DFT results

Cd at the Cu position (CdCu) in Cu2InFeSe4 (I-42m) (site fraction 1/8) was studied in hybrid DFT (HSE06), where its net spin moment of the cell equals 13 μB and its largest spin moment on one atom equals 3.455 μB.